Simulation summary

[r2SCAN+rVV10 on rescaled rev-vdW-DF2 geometries] Ni(100) (FM state) with Pd on one Ni site 3.4 Å deep (remark: the same calculation in rev-vdW-DF2 missed its lab check on pure metals): E_sub (Pd from Pd(s), Ni to FM Ni(s)) = 0.25 eV, E_seg (vs. equivalent site 5.2 Å deep, negative when this site is preferred) = -0.02 eV
[BEEF-vdW on rescaled rev-vdW-DF2 geometries] one palladium atom incorporated on the titanium sublattice of Al₃Ti at 4.0 Å below the aluminum-terminated (110) face (remark: the same calculation in rev-vdW-DF2 missed its lab check on pure metals): substitution energy of Pd for Ti relative to bulk Pd and bulk Ti = -0.05 eV